{"compound": "V3RuNi3Si5", "space_group": "R3m, no. 160", "method": "PBEsol", "formation energy per atom [eV per atom]": -0.27}
{"compound": "Sn4GeTe5", "space_group": "I4", "system": "+1% biaxial strain in the (001) plane", "method": "r2SCAN", "electron band mass [m0]": 0.17}